1. Mg<sub>2</sub>Hf<sub>2</sub>Zr (I4/mmm): PET-OMat-S (machine-learned potential) (remark: without LO-TO splitting) highest Γ-point phonon frequency 243 1/cm
2. YRu<sub>3</sub>AlP (P-6m2): PET-OMat-S (machine-learned potential) Hill shear modulus 44.04 GPa, VRH Young's modulus 121.3 GPa, elastic constant C<sub>11</sub> 185.6 GPa, elastic constant C<sub>12</sub> 145.1 GPa, elastic constant C<sub>13</sub> 142.1 GPa, elastic constant C<sub>33</sub> 273.3 GPa
3. Au<sub>8</sub>Zn<sub>3</sub> (C2/m): hybrid DFT (HSE06) average volume per atom 17 Å^3/atom
4. PdPtAuZn (I4/mmm): DFT (PBEsol) average volume per atom 15 Å^3/atom
5. La<sub>2</sub>NiCu (Amm2), +4.5% [100]/[001] shear strain: PET-OMat-S (machine-learned potential) elastic strain energy 2.598 meV per atom, shear stress σ<sub>s</sub> 0.786 GPa
6. ordered Pb<sub>2</sub>Bi<sub>2</sub>Se<sub>2.5</sub>Te<sub>2.5</sub> (Pm), +2.4% (001) biaxial strain: rev-vdW-DF2 average volume per atom 32 Å^3/atom
7. LuSc<sub>5</sub>Se<sub>4</sub>Te<sub>4</sub> (P-1): mBEEF (remark: doubtful: it includes the strain energy of another functional's geometry) ΔH<sub>f</sub> -1.6 eV per atom
8. B1 neptunium monosulfide: HSE06+SOC calculated VBM–CBM gap 0.0 eV
9. ordered ZnS<sub>0.75</sub>Se<sub>0.25</sub> (P-4m2): Stillinger-Weber (force field) Hill shear modulus 27.29 GPa, VRH Young's modulus 73.66 GPa, elastic constant C<sub>11</sub> 118.2 GPa, elastic constant C<sub>12</sub> 57.59 GPa, elastic constant C<sub>13</sub> 67.05 GPa, elastic constant C<sub>33</sub> 114.5 GPa
10. BaGa<sub>2</sub>Se<sub>4</sub> (Cccm), +2.25% (010) biaxial strain: DFT (r2SCAN) calculated minimum vertical band gap 2.457 eV
11. HoFe3Cu2 (P6/mmm): LDA (VWN) calculated VBM–CBM gap 0.0 eV
12. Ga4AlSb5 (Cm): DFT (r2SCAN) shortest center-to-vertex distance in the Ga coordination polyhedron 2.653 Å, maximum first-shell bond length around gallium 2.662 Å
13. ordered ZrSe<sub>1.2</sub>Te<sub>0.8</sub> (P-3m1): rVV10 average volume per atom 28 Å^3/atom
14. MoSn<sub>3</sub>Se<sub>8</sub> (P3m1): r2SCAN+rVV10 average volume per atom 25 Å^3/atom
15. Pd4Cd3Al (I4/mmm): r2SCAN+SOC D(E) averaged from about 0.2 eV below to about 0.2 eV above E<sub>F</sub> 0.359 states/eV per atom
16. Li8ZrSnO8 (Amm2): hybrid DFT (HSE06) (remark: doubtful) hole eff. mass (directional harmonic avg.) 4.753 m_0